Simulation summary

Within ωB97M-V//r2SCAN+rVV10, the reaction H2O(g) + C2H5* → OH* + C2H6(g) (exchange with a surface group; the molecule's H atom bonds to the surface group's C atom, and the rest of the molecule stays on the surface) at a surface Al atom on otherwise clean AlN(10-10) surface (adjacent N-H group, surface supercell of 1.23 nm²) (remark: not checked against measurements) is found to have a ΔE_rxn from the separated reactants to the separated products of -1.21 eV.
Within optB88-vdW//rev-vdW-DF2, the elementary step *Al(N(CH3)2)2F → *Al(N(CH3)2)2 + *F over the Al-terminated Ni2Al3 (10-11) facet (remark: this method puts whole depositions too far uphill) is found to have a ΔE_r (each adsorbed species calculated separately) of 0.56 eV.
The etch step (*Ge)2(*GeCl)SiCl + Cl2(g) → (*Ge)(*GeCl)SiCl2 + *GeCl (Cl2 breaking the Si-Ge back bond) on Cl-covered Si0.5Ge0.5(100) surface (2×1, 1 Cl on each dimer atom) (Si site with initial bond lengths Si-Cl 2.04 Å and Si-Ge 2.38, 2.39, 2.46 Å, breaking the 2.39 Å bond, 1.22 nm² cell) was studied in rev-vdW-DF2//r2SCAN+rVV10 (remark: not checked against measurements; one random arrangement of the alloy), where its reaction energy from separated reactants to product equals -1.58 eV.
Within rev-vdW-DF2, the reaction CH3C(CH2)CH3* → CH3C(CH2)CH2* + H* on Al/Cu-terminated η2-CuAl(001) (axes b < c < a) (remark: not checked against measurements) is found to have a ΔE_r (each adsorbed species calculated separately) of -0.03 eV.